DFT results

V_Hf in monoclinic hafnium(IV) oxide (P2<sub>1</sub>/c) (q = -4) was studied in HSE06 (partly with r2SCAN force constants) + T-matrix (remark: not checked against measurements; the defect's scattering is probably a little low; a charged defect's resonance can depend on the cell's size; the change in the bonds probably reaches beyond the atoms calculated; the host's anharmonic force constants fit less well than usual; a lower structure may have been missed; this charge state may not be the stable one), where its lowest resonant phonon-scattering frequency, sharp or broad, from the scattering phase shifts equals 2.9 THz.
Phosphorus replacing aluminum (P<sub>Al</sub>) in α-aluminum(III) oxide (R-3c) (q = +2) was studied in HSE06 (partly with r2SCAN force constants) + T-matrix (remark: not checked against measurements; the defect's scattering is probably a little low; a charged defect's resonance can depend on the cell's size), where its lowest resonant phonon-scattering frequency, sharp or broad, from the scattering phase shifts equals 11 THz.
Boron replacing oxygen (B<sub>O</sub>) in magnesium monoxide (Fm-3m) (q = +3, off-site relaxation to a geometry resembling B_i + neighboring vacancy) was studied in HSE06 (partly with r2SCAN force constants) + T-matrix (remark: not checked against measurements; the defect's scattering is probably a little low; a charged defect's resonance can depend on the cell's size), where its lowest resonant phonon-scattering frequency, sharp or broad, from the scattering phase shifts equals 4.7 THz.
Within r2SCAN + T-matrix, Pt on C's site in 3C-SiC (F-43m) (neutral) (remark: not checked against measurements) is found to have a lowest resonant phonon-scattering frequency, sharp or broad, from the scattering phase shifts of 3.1 THz.
Within r2SCAN + T-matrix, chlorine replacing oxygen (Cl<sub>O</sub>) in alpha-gallium sesquioxide (R-3c) (q = +1) (remark: not checked against measurements; the defect's scattering is probably a little low; a charged defect's resonance can depend on the cell's size) is found to have a lowest resonant phonon-scattering frequency, sharp or broad, from the scattering phase shifts of 3.4 THz.
V_O in bixbyite diindium trioxide (Ia-3) (q = +2) was studied in r2SCAN + T-matrix (remark: not checked against measurements; the defect's scattering is probably a little low; a charged defect's resonance can depend on the cell's size; the change in the bonds probably reaches beyond the atoms calculated; a lower structure may have been missed; this charge state may not be the stable one), where its lowest resonant phonon-scattering frequency, sharp or broad, from the scattering phase shifts equals 3.8 THz.
Within HSE06 (partly with r2SCAN force constants) + T-matrix, interstitial Cl in C (Fd-3m) (charge -1) (remark: not checked against measurements; from a small supercell, whose images affect the defect strongly) is found to have a lowest resonant phonon-scattering frequency, sharp or broad, from the scattering phase shifts of 7.8 THz.
Fluorine replacing oxygen (F<sub>O</sub>) in cassiterite (tin(IV) oxide) (q = +1) was studied in HSE06 (partly with r2SCAN force constants) + T-matrix (remark: not checked against measurements; the defect's scattering is probably a little low; a charged defect's resonance can depend on the cell's size), where its lowest resonant phonon-scattering frequency, sharp or broad, from the scattering phase shifts equals 6.7 THz.
Tellurium at a substitutional site (Te<sub>Ge</sub>) in diamond-cubic germanium (Fd-3m) (zero net charge) was studied in HSE06 (partly with r2SCAN force constants) + T-matrix (remark: not checked against measurements; from a small supercell, whose images affect the defect strongly; the force constants are rough), where its lowest resonant phonon-scattering frequency, sharp or broad, from the scattering phase shifts equals 5.0 THz.
V_In in w-indium mononitride (q = -3) was studied in PBEsol (partly with r2SCAN force constants) + T-matrix (remark: not checked against measurements; the defect's scattering is probably a little low; a charged defect's resonance can depend on the cell's size; the host's gap nearly or wholly closes in this functional; a lower structure may have been missed; this charge state may not be the stable one), where its lowest resonant phonon-scattering frequency, sharp or broad, from the scattering phase shifts equals 2.4 THz.
Co on Ga's site in ZnInGaO4 (R3m) (ordered model, neutral, 2 unpaired electrons) was studied in PBEsol (partly with r2SCAN force constants) + T-matrix (remark: not checked against measurements; leaves out scattering by the defect's spin or reorientation; the real, disordered material conducts heat much less well), where its lowest resonant phonon-scattering frequency, sharp or broad, from the scattering phase shifts equals 2.5 THz.
Within r2SCAN + T-matrix, platinum replacing silicon (Pt<sub>Si</sub>) in beta-trisilicon tetranitride (P6<sub>3</sub>/m) (defect charge -4, Pt relaxes away from the ideal site) (remark: not checked against measurements; the defect's scattering is probably a little low; a charged defect's resonance can depend on the cell's size; this method makes the pure crystal's conductivity far too high) is found to have a lowest resonant phonon-scattering frequency, sharp or broad, from the scattering phase shifts of 2.3 THz.
C on As's site in zinc-blende InAs (F-43m) (charge -1) was studied in PBEsol (partly with r2SCAN force constants) + T-matrix (remark: not checked against measurements; the defect's scattering is probably a little low; a charged defect's resonance can depend on the cell's size; the host's gap nearly or wholly closes in this functional), where its lowest resonant phonon-scattering frequency, sharp or broad, from the scattering phase shifts equals 2.2 THz.
V_Sb in gallium(III) antimonide-I (q = +3) was studied in PBEsol (partly with r2SCAN force constants) + T-matrix (remark: not checked against measurements; the defect's scattering is probably a little low; a charged defect's resonance can depend on the cell's size; the host's gap nearly or wholly closes in this functional; a lower structure may have been missed; this charge state may not be the stable one), where its lowest resonant phonon-scattering frequency, sharp or broad, from the scattering phase shifts equals 2.4 THz.
Germanium replacing zirconium (Ge<sub>Zr</sub>) in monoclinic zirconium(IV) oxide (zero net charge) was studied in PBEsol (partly with r2SCAN force constants) + T-matrix (remark: not checked against measurements; the host's anharmonic force constants fit less well than usual), where its lowest resonant phonon-scattering frequency, sharp or broad, from the scattering phase shifts equals 6.6 THz.
Within PBEsol (partly with r2SCAN force constants) + T-matrix, argon in an interstitial position (Ar<sub>i</sub>) in diamond cubic elemental silicon (zero net charge) (remark: not checked against measurements) is found to have a lowest resonant phonon-scattering frequency, sharp or broad, from the scattering phase shifts of 6.3 THz.
Within HSE06 (partly with r2SCAN force constants) + T-matrix, copper replacing aluminum (Cu<sub>Al</sub>) in zinc-blende aluminum monophosphide (q = -2) (remark: not checked against measurements; the defect's scattering is probably a little low; a charged defect's resonance can depend on the cell's size) is found to have a lowest resonant phonon-scattering frequency, sharp or broad, from the scattering phase shifts of 2.8 THz.
Within PBEsol (partly with r2SCAN force constants) + T-matrix, fluorine replacing oxygen (F<sub>O</sub>) in argutite (germanium(IV) oxide) (q = +1) (remark: not checked against measurements; the defect's scattering is probably a little low; a charged defect's resonance can depend on the cell's size) is found to have a lowest resonant phonon-scattering frequency, sharp or broad, from the scattering phase shifts of 5.9 THz.